Simulation summary

| crystal | symmetry | case | method | result |
|---|---|---|---|---|
| TlInS2-III | - | electrons as charge carriers | HSE06 with spin–orbit coupling | thermoelectric power (TEP) at 900 K with doping of 1e+18 per cubic centimetre -427 μV/K; thermoelectric power (TEP) at 900 K with doping of 1e+19 per cubic centimetre -353 μV/K; thermoelectric power (TEP) at 900 K with doping of 1e+20 per cubic centimetre -170 μV/K |
| hexagonal K3Ta3O6(BO3)2 | P-62m, no. 189 | electrons as charge carriers | r2SCAN with spin–orbit coupling | thermoelectric power (TEP) at 900 K with doping of 1e+18 per cubic centimetre -628 μV/K; thermoelectric power (TEP) at 900 K with doping of 1e+19 per cubic centimetre -431 μV/K; thermoelectric power (TEP) at 900 K with doping of 1e+20 per cubic centimetre -246 μV/K; thermoelectric power (TEP) at 900 K with doping of 1e+21 per cubic centimetre -108 μV/K |